{"compound": "InBiS2 (indium bismuth sulfide)", "space_group": "P-6m2, hexagonal", "method": "DFT (PBE)", "DOS within ~0.2 eV of E_F [states/eV per atom]": 0.233, "⟨v_F⟩ [10⁵ m/s]": 3.826}
{"compound": "intermetallic Ag3CuNi2Sn2", "space_group": "P-4m2, tetragonal", "system": "uniaxial strain ε = +1.6% along [100]", "method": "BLYP", "DOS within ~0.2 eV of E_F [states/eV per atom]": 0.446}
{"compound": "Pb (elemental lead)", "space_group": "Fm-3m, cubic", "method": "DFT (PBE)", "DOS within ~0.2 eV of E_F [states/eV per atom]": 0.517, "⟨v_F⟩ [10⁵ m/s]": 13.67, "polycrystalline shear modulus in the Voigt-Reuss-Hill approximation [GPa]": 11.61, "VRH-averaged elastic modulus E [GPa]": 31.77, "elastic constant C11 [GPa]": 48.91, "elastic constant C12 [GPa]": 35.97, "measured": "shear modulus = 5.39 GPa (fcc), Young's modulus = 16 GPa, C11 = 46.6 GPa (fcc, 298 K), C12 = 41 GPa (single crystal, 298 K)"}
{"compound": "TlIn3SbBi3", "space_group": "Amm2, orthorhombic", "method": "DFT-LDA", "DOS within ~0.2 eV of E_F [states/eV per atom]": 0.319}
{"compound": "GaBAsSb", "space_group": "R3m, rhombohedral", "method": "DFT (PBEsol)", "DOS within ~0.2 eV of E_F [states/eV per atom]": 0.360, "⟨v_F⟩ [10⁵ m/s]": 8.942}
{"compound": "OsIrSe4 (osmium iridium selenide)", "space_group": "P2/m, monoclinic", "method": "LAK", "DOS within ~0.2 eV of E_F [states/eV per atom]": 0.934}
{"compound": "intermetallic AgCuIn", "space_group": "P3m1, trigonal", "method": "DFT (PBE)", "DOS within ~0.2 eV of E_F [states/eV per atom]": 0.276}
{"compound": "intermetallic IrCu", "space_group": "P-1, triclinic", "method": "BLYP", "DOS within ~0.2 eV of E_F [states/eV per atom]": 1.233}
{"compound": "YScTi2O6 (yttrium scandium titanium oxide)", "space_group": "P-3m1, trigonal", "method": "DFT (PBEsol)", "DOS within ~0.2 eV of E_F [states/eV per atom]": 0.466, "spin polarization near the Fermi level [%]": 55.13, "max. atomic spin moment m_s [Bohr magnetons]": 0.458}
{"compound": "Bi", "space_group": "I41/amd", "method": "DFT-LDA", "DOS within ~0.2 eV of E_F [states/eV per atom]": 0.527, "⟨v_F⟩ [10⁵ m/s]": 14.74}
{"compound": "Co6ZnGeC2", "space_group": "P4/mmm, tetragonal", "method": "DFT (PBEsol)", "DOS within ~0.2 eV of E_F [states/eV per atom]": 0.591}
{"compound": "intermetallic WMo", "space_group": "Imma, orthorhombic", "method": "WC", "DOS within ~0.2 eV of E_F [states/eV per atom]": 0.527}